NaBiGe$_2$Cl$_8$ in P$\bar{1}$, #2 by r²SCAN+rVV10 => electron DOS effective mass 1.9 m0, effective density of states for electrons at T = 300 K 6.5e+19 cm^-3, CB1–CB2 separation 0.16 eV, hole effective mass m$_p$* 1.2 m0, density of states effective mass of holes 1.4 m0, effective density of states for holes at T = 300 K 4e+19 cm^-3
C24H24FeN6O2S2 in P-1 by r²SCAN+rVV10 => electron DOS effective mass 3.4 m0, effective density of states for electrons at T = 300 K 1.6e+20 cm^-3, energy offset of the next same-spin conduction band 0.09 eV, ΔE from CBM to opposite-spin CBM 0.03 eV, density of states effective mass of holes 12 m0, effective density of states for holes at T = 300 K 9.8e+20 cm^-3